Ag6Au2Fe (P-1, no. 2) by PBEsol+DMFT => largest lasting moment of a d shell in the paramagnet 2.760 μB, largest instantaneous moment of a d shell 2.846 μB
NiRh2Sn (Fm-3m, no. 225) by PBEsol+DMFT => largest lasting moment of a d shell in the paramagnet 0.742 μB, largest instantaneous moment of a d shell 1.152 μB
BaRu2Sb2 (Fmmm, no. 69) by PBEsol+DMFT => largest lasting moment of a d shell in the paramagnet 0.041 μB, largest instantaneous moment of a d shell 1.446 μB, mass enhancement of the quasiparticles 1.121
Co8NiAg (P3m1) by PBEsol+DMFT => largest lasting moment of a d shell in the paramagnet 0.979 μB, largest instantaneous moment of a d shell 1.680 μB
Ga4Mo2Zr (I4/mmm, no. 139) by PBEsol+DMFT => largest lasting moment of a d shell in the paramagnet 0.125 μB, largest instantaneous moment of a d shell 1.747 μB, mass enhancement of the quasiparticles 1.098
MnSn (P6/mmm), (10-10) surface, 12.3 Å film by PBEsol+DMFT => largest lasting moment of a d shell in the paramagnet 3.311 μB, largest instantaneous moment of a d shell 3.497 μB
PdFeOTe (P4/nmm) by PBEsol+DMFT => largest lasting moment of a d shell in the paramagnet 3.115 μB, largest instantaneous moment of a d shell 3.257 μB
AlB2-type MnB2 (P6/mmm), In substituting for Mn, 1 in 8 by PBEsol+DMFT => largest lasting moment of a d shell in the paramagnet 2.571 μB, largest instantaneous moment of a d shell 3.022 μB
Cl2MnO2Sn2 (C2/m, no. 12), isolated sheet, 1 layer by PBEsol+DMFT (remark: not the ground state) => largest lasting moment of a d shell in the paramagnet 4.837 μB, largest instantaneous moment of a d shell 4.854 μB
Mn3NSn (Pm-3m, no. 221) by PBEsol+DMFT => largest lasting moment of a d shell in the paramagnet 1.334 μB, largest instantaneous moment of a d shell 2.344 μB
kagome-staircase Ni3O8V2, Fe substituting for Ni (Fe_Ni) (site 2 of 2), 1 in 6 by PBEsol+DMFT => largest lasting moment of a d shell in the paramagnet 3.758 μB, largest instantaneous moment of a d shell 3.793 μB
SbSe8V4 (I-4m2, no. 119) by PBEsol+DMFT => largest lasting moment of a d shell in the paramagnet 0.931 μB, largest instantaneous moment of a d shell 2.035 μB
Ge2LaMnTi (I-4m2, no. 119), (100) facet, 8.1 Å film by PBEsol+DMFT => largest lasting moment of a d shell in the paramagnet 3.187 μB, largest instantaneous moment of a d shell 3.413 μB
Ca2H6LiTc (Fm-3m, no. 225), Mo substituting for Tc (Mo_Tc), 1 in 4 by PBEsol+DMFT => largest lasting moment of a d shell in the paramagnet 0.980 μB, largest instantaneous moment of a d shell 1.610 μB
AsMo (P-6m2, no. 187), (11-20) facet, 5.0 Å film by PBEsol+DMFT => largest lasting moment of a d shell in the paramagnet 0.136 μB, largest instantaneous moment of a d shell 1.775 μB, mass enhancement of the quasiparticles 1.127
N4NbTa2V (P-6m2, no. 187) by PBEsol+DMFT => largest lasting moment of a d shell in the paramagnet 0.055 μB, largest instantaneous moment of a d shell 1.685 μB
alpha-Fe by PBEsol+DMFT => largest lasting moment of a d shell in the paramagnet 1.630 μB, largest instantaneous moment of a d shell 2.270 μB
tau-boride Al3B6Co20, Se substituting for B (Se_B), 1 in 6 by PBEsol+DMFT => largest lasting moment of a d shell in the paramagnet 0.699 μB, largest instantaneous moment of a d shell 1.560 μB
rock-salt CrN (Fm-3m, no. 225), Na substituting for Cr (Na_Cr), 1 in 16 by PBEsol+DMFT (remark: not the ground state) => largest lasting moment of a d shell in the paramagnet 2.505 μB, largest instantaneous moment of a d shell 2.813 μB
CoFeMnTi (F-43m, no. 216), (110) facet, 6.1 Å film by PBEsol+DMFT => largest lasting moment of a d shell in the paramagnet 3.601 μB, largest instantaneous moment of a d shell 3.744 μB
Cr3N4Ta4W (I4mm, no. 107) by PBEsol+DMFT => largest lasting moment of a d shell in the paramagnet 0.198 μB, largest instantaneous moment of a d shell 1.933 μB, mass enhancement of the quasiparticles 1.153
MnPd4Al5 (P4/mmm), (110) surface, 6.4 Å film by PBEsol+DMFT => largest lasting moment of a d shell in the paramagnet 3.462 μB, largest instantaneous moment of a d shell 3.601 μB
CoMnZn2 (I4/mmm, no. 139), (100) facet, 7.3 Å film by PBEsol+DMFT => largest lasting moment of a d shell in the paramagnet 3.650 μB, largest instantaneous moment of a d shell 3.744 μB
CaCoO8S2 (C2/m, no. 12), neutral O vacancy defect (Vac_O) (site 2 of 3), 36-atom cell by PBEsol+DMFT => largest lasting moment of a d shell in the paramagnet 2.881 μB, largest instantaneous moment of a d shell 2.903 μB